DFT results

crystal; space group; case; method; remark; result
α-dibismuth trimolybdenum dodecaoxide; -; (001) facet, top layer O, then Bi (out of BiO), O (out of BiO), O, MoO2 and O, from the bulk band edges; r²SCAN; -; electron affinity 4.21 eV
YPO4; P21/c; (001) surface, ending in O over 2 O; r²SCAN; -; "filled surface states above valence top 0.45 eV; empty surface states below conduction bottom 0.22 eV; tensile surface stress averaged over directions 2.8 N/m"
C14H14N12O6Zn; P-1; S on O's site, site 2i at 0.06 0.77 0.06; r2SCAN+rVV10 with HSE06 band edges; -; "unpaired electrons (charge +1) 1; unpaired electrons (charge 0) 0.00"
GaAl3N4; Pm; Mg on Al's site, site 1a at 0.5 0 0.33; r2SCAN with HSE06 band edges; further charges may be stable; emission width at 300 K (electron capture at charge 0) 0.53 eV